r2SCAN+U run on TlFeO3 (Pnma) finished: hole eff. mass (a direction) = 0.64 m_e, hole effective mass along c = 1.1 m_e, mh* along b = 17 m_e